First-principles data

Calculations on tetragonal Mn2FeNi (space group I-4m2, no. 119) with MEAM (force field) yield a lowest optical phonon at the zone centre (negative if imaginary) of 163.4 cm⁻¹. Calculations on a Zn(Mg) center in rhombohedral Ca2Mg3Pd (space group R-3m, no. 166) (16.7% Zn doping) with r²SCAN yield a lattice constant a of 5.890 Å, a lattice constant c of 14.18 Å, a mean distance from the doped site to its 12 nearest neighbours of 3.155 Å and a change in volume per atom of -4.165 %. Calculations on a 2D form of monoclinic ordered HfSSe0.5Te0.5 (space group Pm, no. 6) (2-layer-thick film) with HSEsol yield a theoretical smallest direct gap of 0.567 eV. Calculations on monoclinic YSc2Hf3CN5 (space group Cm, no. 8) with DFT-LDA yield a theoretical band gap of 0.00 eV. Calculations on tetragonal TaMo2 (space group P4/mmm, no. 123) with HSE yield a density of states within about 0.4 eV of the Fermi level of 0.425 states/eV per atom. Calculations on the alpha-cristobalite aluminium phosphate(110) surface (thickness t = 5.1 Å) with r²SCAN (remark: doubtful) yield a mean distance to the nearest neighbour of 1.566 Å and a shortest distance between two atoms of 1.522 Å. Calculations on a V(B)[0] center (site 2 of 5) in monoclinic InB5N4As2 (space group Cm, no. 8) (36 atoms/cell) with r²SCAN yield a largest shift of a host atom of 0.705 Å. With SevenNet-0 (machine-learned potential), we obtain for the (110) surface of Ta3Ni2 (space group I4/mmm) (6.7 Å film) a surface energy of 2.18 J/m2. With HSE, we obtain for a W(V) center in wolframite-type indium vanadate (1 in every 4 substituted) a theoretical widest gap near the Fermi level of 1.828 eV, a theoretical gap between filled and empty levels of 1.197 eV, a net spin moment of the cell of 1 μB and a largest spin moment on one atom of 0.906 μB. With HSE, we obtain for a neutral Ca-on-Y antisite in SrCa2YPt (space group P4/mmm) (30-atom cell, from the pure elements) (remark: doubtful: it includes the strain energy of another functional's geometry) a defect formation energy of 0.07 eV. Calculations on an Y(i)[0] center in orthorhombic Y6Au5Sn (space group Cmmm, no. 65) (36-atom cell, μi = μi(pure element)) with GGA-PBEsol yield a defect formation energy of 2.48 eV. With r2SCAN-L, we obtain for a V(Y)[0] center (12-fold site) in tetragonal Y2Pt5Si2 (space group P4/mmm, no. 123) (36-atom cell, μi = μi(pure element)) (remark: doubtful: it includes the strain energy of another functional's geometry) a defect formation energy of 4.46 eV. Calculations on a Sc(i)[0] center in monoclinic Sc6GeSe2S3 (space group C2/m, no. 12) (36 atoms/cell) with r2SCAN+SOC yield a density of states within about 0.4 eV of the Fermi level of 0.480 states/eV per atom. Calculations on a neutral H interstitial in Ba2PdAg3Sb4 (space group P-4m2) (30-atom cell, from the pure elements) with r2SCAN+SOC (remark: doubtful: it includes the strain energy of another functional's geometry) yield a defect formation energy of 0.30 eV. With GGA-PBEsol, we obtain for tetragonal Sc2SnS4 (space group P4/mmm, no. 123) an elastic constant C33 of 202.3 GPa, an elastic constant C44 of 20.13 GPa and a Poisson's ratio (Hill average) of 0.292. With r2SCAN+SOC, we obtain for the tetragonal BaBiS2F(100) surface (space group P4/nmm, no. 129) (thickness t = 10.5 Å) a work function of 4.52 eV. With HSE12s, we obtain for a H(i)[0] center in rhombohedral ScInTe2 (space group R3m, no. 160) (28 atoms/cell) a density of states within about 0.4 eV of the Fermi level of 0.090 states/eV per atom. Calculations on Mo2Si3C5 (space group Cm) with DFT-LDA yield a density of states within about 0.4 eV of the Fermi level of 0.356 states/eV per atom. With HSE, we obtain for the cubic Ni6In2C(111) surface (space group Fm-3m, no. 225) (thickness t = 13.0 Å) (remark: doubtful: it includes the strain energy of another functional's geometry) a surface energy of 1.47 J/m2. Calculations on a Ni(Mn) center in tetragonal MnAu2Al (space group P4/mmm, no. 123) (1 in every 8 substituted) with GGA-PBEsol (remark: not the ground state; doubtful: it relaxed to a cell whose proportions differ from the given one's by over 8%) yield a density of states within about 0.4 eV of the Fermi level of 0.551 states/eV per atom, a spin polarisation near the Fermi level of -33.45 %, a net spin moment of the cell of 25.19 μB and a largest spin moment on one atom of 3.720 μB. Calculations on a S(i)[0] center in trigonal Hf3S4Se2 (space group P31m, no. 157) (27 atoms/cell) with rev-vdW-DF2 yield a theoretical widest gap near the Fermi level of 0.985 eV and a theoretical gap between filled and empty levels of 0.985 eV. Calculations on La2NiCuGe2 (space group P-6m2) with SevenNet-l3i5 (machine-learned potential) yield a shear modulus (Hill average) of 26.57 GPa, a Young's modulus (Hill average) of 71.80 GPa, an elastic constant C11 of 128.1 GPa, an elastic constant C12 of 79.13 GPa, an elastic constant C13 of 61.04 GPa and an elastic constant C33 of 88.12 GPa. Calculations on the tetragonal ScZrZn2(110) surface (space group P4/mmm, no. 123) (thickness t = 4.6 Å) with HSEsol+SOC yield a density of states within about 0.2 eV of the Fermi level of 1.030 states/eV per atom. With HLE16, we obtain for a Mg(Na) center (site 2 of 2) in rhombohedral Na2CaSnBr6 (space group R3, no. 146) (1 in every 6 substituted) a theoretical widest gap near the Fermi level of 2.363 eV and a theoretical gap between filled and empty levels of 1.587 eV.